Ga3In2AsN4 (P1), under uniaxial strain of +0.8% in the [001] direction by HSE06@PBE -> calculated min. direct gap 1.120 eV